DFT results

DFT (r2SCAN) gives Re on Ga's site in CuAu-ordered GaAlAs2 (P-4m2) (an ordered alloy) a distance from the Re atom to its nearest neighbour, As (charge -1) of 2.41 Å and a displacement of the Re atom from the lattice site (charge -1) of 0.04 Å.